First-principles data

Li₃AgAu₂Ga₆O₁₂ (P-31m) | r²SCAN | compression modulus 151 GPa
LiCuCdGeS₄ (I-4) | r²SCAN | compression modulus 57 GPa
ScHfCN (P4/nmm) | r²SCAN | compression modulus 228 GPa
Cs₂CaSnBr₆ (P2₁/c) | r²SCAN+rVV10 | compression modulus 23 GPa
La3GaC (Pnma) | GGA-PBEsol | compression modulus 59 GPa
Fe₃Co₄Zn (Im-3m) | r²SCAN | compression modulus 187 GPa
NaBiO3 (Pnma) | r²SCAN | compression modulus 104 GPa
Ga3IO8 (P-421m) | r²SCAN+rVV10 | compression modulus 205 GPa
Ca3CuGa2P3S (R3m) | r²SCAN | compression modulus 71 GPa
RaCu2O4 (P4/mnc) | r²SCAN+U | compression modulus 60 GPa
Pb3Ti4O12 (R-3) | GGA-PBEsol | compression modulus 45 GPa
RbLi₁₁TaSb₃S₁₆ (P-1) | GGA-PBEsol | compression modulus 24 GPa
TiV2MoO10 (P21) | r²SCAN+rVV10 | compression modulus 45 GPa
BaCdTiTe₄ (Ama2) | r²SCAN+rVV10 | compression modulus 25 GPa
InHf₃N₂ (P6₃/mmc) | r²SCAN | compression modulus 184 GPa
Hg₅Cd₅Te₂Se₂S₆ (I-4) | r²SCAN+rVV10 | compression modulus 53 GPa